Computed values

Calculations on Nb3Cr2 in I4/mmm with r2SCAN yield a DOS near EF (about ±0.2 eV) of 1.006 states/eV per atom.
Calculations on the thallium iron tin telluride Tl2FeSnTe4 in #121 with PBEsol yield a maximum local spin moment of 3.094 μB.
Calculations on the Fe-Pd compound FePd8 in #139 with r2SCAN yield a density ρ of 11.36 g cm⁻³, a mean nearest-neighbour (NN) spacing of 2.707 Å, a unit-cell edge length a of 8.259 Å, a cell length c of 3.887 Å and a mean Pd-site bond distance (CN = 12) of 2.756 Å.
With optB88-vdW, we obtain for the Ir-Pt-Ni compound Ir2PtNi in #123 a DOS near EF (about ±0.2 eV) of 1.256 states/eV per atom and an average band velocity magnitude at EF of 3.661 10⁵ m/s.
With PBEsol, we obtain for the Co-Au-In-Sn compound Co2Au2In3Sn in #25 a formation enthalpy of -0.04 eV atom⁻¹.
Calculations on Mn2NiIn3 in P4/mmm (+1% biaxial strain in the (110) plane) with PBEsol yield a DOS near EF (about ±0.2 eV) of 0.641 states/eV per atom, a spin polarization around the Fermi energy of -20.16 %, a maximum local spin moment of 3.149 μB, a strain energy Es of 1.405 meV per atom and a mean in-plane normal stress in the tension-positive convention of 1.631 GPa.
Calculations on the Hf-Ir-Ni compound Hf2Ir3Ni3 in #47 (+1.5% biaxial strain in the (010) plane, other dimensions held) with MS-PBEl yield a DOS near EF (about ±0.2 eV) of 0.838 states/eV per atom.
Calculations on Mn23C6 in Fm-3m with PBEsol (remark: doubtful) yield a net magnetization of 0.38 μ_B/atom.
Calculations on Sr2MoAgO6 in C2/m with r2SCAN yield a DOS near EF (about ±0.2 eV) of 0.366 states/eV per atom.
Calculations on GeC in #156 with r²SCAN+D3(BJ) yield a volume per atom of 11.8 Å3/atom.
Calculations on the tungsten titanium selenide WTi2Se6 in #162 with SCAN yield a net magnetization of 0.22 μ_B/atom.
With HSE06, we obtain for Th4N2Bi2SO in C222 (+0.5% biaxial strain in the (100) plane) a unit-cell edge length a of 5.913 Å, a lattice parameter b of 13.29 Å, a cell length c of 5.962 Å, a density ρ of 10.08 g cm⁻³, a mean nearest-neighbour (NN) spacing of 2.621 Å and a minimum first-shell coordination distance d_min of N of 2.462 Å.
Calculations on the Mn-Fe-Pt-Pd compound MnFe8Pt3Pd4 in #99 with PBEsol yield a formation enthalpy of -0.04 eV atom⁻¹.
Calculations on Ga2Al4P3As3 in #156 with PBEsol yield a volume per atom of 21.6 Å3/atom.
Calculations on Ti2PtSiGe in I4/m with PBEsol yield a volume per atom of 15.0 Å3/atom.
Calculations on Tl2SCl4Br2 in #139 with HSE06 yield a theoretical smallest valence-to-conduction band gap at the same k-point of 2.860 eV.